Computed values

| compound | symmetry | system | theory | remark | result |
|---|---|---|---|---|---|
| (100)-oriented orthorhombic Pt4CuAl3 surface | Fmmm | film thickness 5.9 Å | r²SCAN | doubtful | DOS near EF (about ±0.2 eV) 0.430 states/eV per atom |
| braggite PdPt3S4 | - | neutral antisite Pd on the S sublattice (Pd_S), 32-atom cell, μi = μi(pure element) | WC | doubtful: it includes the strain energy of another functional's geometry | formation enthalpy 2.79 eV |